Compound  Symmetry  Case  Method  Remark  Extinction coefficient at 193 nm
ordered Sr0.5Ca0.5TiO3  P4/mmm  1/1 SL  PBEsol  doubtful: two programs disagree under PBEsol  0.941